| Formula | Symmetry | Case | Functional | Result |
|---|---|---|---|---|
| BAs | - | 2D sheet | DFT (PBEsol) | electron affinity 4.22 eV |
| CaBe2N2 | #164 | - | HSE06@PBE | computed smallest direct gap 4.511 eV |
| Sr2MnVO6 | #25 | in the unit cell of Ba2MnVO6 | DFT (PBEsol) | density of states within about 0.2 eV of the Fermi level 0.215 states/eV per atom; spin polarisation near the Fermi level 9.71 %; largest spin moment on one atom 2.890 μB |
| HfSn3O8 | #115 | - | DFT (PBEsol) | computed smallest direct gap 1.423 eV |